Calculated properties

TlGaPAs (space group Pmm2), (001) biaxial strain, ε = +0.75% by PBEsol => lowest optical phonon frequency at Γ (imaginary shown as negative) 49.02 cm^-1
lead(II) selenite, 2D slab, isotropic in-plane strain of -1.5% by WC (remark: doubtful) => effective mass of electrons 1.11 m_0